DFT results

| Formula | Symmetry | Method | Formation enthalpy [eV/atom] |
|---|---|---|---|
| SnMgO2 | P3m1, trigonal | DFT-PBEsol | -1.71 |